First-principles data

Formula, Symmetry, Case, Theory, Remark, Result
hexagonal Ba4SrInAl5, "P-6m2, hexagonal", "Y on the Ba site (Y_Ba) (14-fold site), 1 out of 12", r2SCAN, -, density of states within about 0.4 eV of the Fermi energy 0.599 states/eV per atom
Hf4Ir4Co2Ni2Al3Ga, Fmm2, -, MACE-MPA-0 (machine-learned potential), -, volume 15.0 Å³ per atom
cubic lead polonide, "Fm-3m, cubic", "(001) slab, 9.9 Å slab", rVV10, doubtful: it includes the strain energy of another functional's geometry, E_surf 0.37 J m-2
rhombohedral Ta5Ti3C8, "R3m, rhombohedral", -, HSE06, -, density of states within about 0.4 eV of the Fermi energy 0.234 states/eV per atom
tetragonal La2MnIr3Si4, "P-4m2, tetragonal", "neutral Ir monovacancy (V_Ir) (4-fold site), 30-atom simulation cell", r2SCAN, -, density of states within about 0.4 eV of the Fermi energy 0.551 states/eV per atom; near-EF spin polarization -3.11 %; total spin magnetic moment of the cell 10.77 μ_B; largest atomic spin magnetic moment 3.738 μ_B
tetragonal Hf2VAuC, "P4/mmm, tetragonal", "neutral Au antisite on the vanadium site (Au_V), 30-atom simulation cell", r2SCAN, -, density of states within about 0.4 eV of the Fermi energy 0.432 states/eV per atom; near-EF spin polarization 2.31 %; total spin magnetic moment of the cell 6.942 μ_B; largest atomic spin magnetic moment 1.437 μ_B
monoclinic CaIn2SnTe4, "P2/m, monoclinic", "neutral Sn interstitial (Sn_i), 32-atom simulation cell", PBEsol, -, density of states within about 0.4 eV of the Fermi energy 0.377 states/eV per atom
orthorhombic AuSn, "Pnma, orthorhombic", "(100) slab, 8.7 Å slab", TM, doubtful: it includes the strain energy of another functional's geometry, E_surf 0.84 J m-2
tetragonal Y3Ru2Zn, "P4/mmm, tetragonal", "(101) slab, 12.9 Å slab", HSE06, -, density of states within about 0.2 eV of the Fermi energy 0.475 states/eV per atom
BaAg4Sb2, P42/mnm, "(100) surface, 12.7 Å film", HSE06, -, vacuum work function 4.23 eV
rhombohedral Sc4Ir2Si, "R-3m, rhombohedral", "(11-20) slab, 11.3 Å slab", HSE06, doubtful: it includes the strain energy of another functional's geometry, E_surf 1.46 J m-2
monoclinic In5GaP6, "C2, monoclinic", "(100) slab, 18.5 Å slab", r2SCAN+D3(BJ), -, ionization potential (IP) 5.36 eV
tetragonal MgBeZn2O4, "I-42m, tetragonal", -, BEEF-vdW, doubtful: it includes the strain energy of another functional's geometry, heat of formation -2.07 eV atom⁻¹
orthorhombic ordered Al0.5In1.5O3, "Imm2, orthorhombic", -, SevenNet-0 (machine-learned potential), -, heat of formation -1.76 eV atom⁻¹
trigonal ordered Hf0.5Zr0.5SeTe, "P3m1, trigonal", "neutral Hf monovacancy (V_Hf) (next to 6 Te), 48-atom simulation cell", rVV10, "doubtful: the cell, or its vacuum, may be too small for this result", average outward breathing displacement of the defect's nearest neighbours 0.002 Å; greatest distance moved by any host atom 0.440 Å
Ti3Nb3GeSi2, -, "(10-10) thin film, about 12 Å thick, orientation given in the ordered crystal's axes, with platinum in place of the outermost silicon", r2SCAN, -, density of states within about 0.2 eV of the Fermi energy 0.796 states/eV per atom